Computed values

HISS run on HfKO3 (C2/m) finished: calculated widest gap in the density of states around EF = 6.499 eV, calculated E_LUMO − E_HOMO = 6.499 eV
PBEsol+SOC run on θ-alumina, Ge_Al (4-fold site), substituted fraction x = 1/24 finished: net spin magnetisation per cell = 1 μB, maximum spin magnetic moment on a single atom = 0.285 μB, maximum absolute m_orb over all atomic sites = 0.001 μB
DFT-PBEsol run on Sn5Ga3Ba2 (C222) finished: unit-cell parameter a = 7.310 Å, lattice parameter b = 7.347 Å, unit-cell parameter c = 10.40 Å
DFT-PBEsol run on AlPd2, (001) film, thickness of about 15 Å, with substitution of the outermost Pd by Ag (remark: doubtful) finished: D(E) averaged from about 0.2 eV below to about 0.2 eV above EF = 0.367 states/eV per atom